According to LDA, tetragonal YSiGeNbS<sub>8</sub> [I-4m2] has an a-axis lattice constant of 8.253 Å, a unit cell dimension c of 7.404 Å, a ρ of 3.549 g/cc, a mean nearest-neighbour (NN) spacing of 2.241 Å, a smallest first-neighbour distance of niobium of 2.540 Å and a maximum distance from Nb to its first-shell neighbors of 2.599 Å.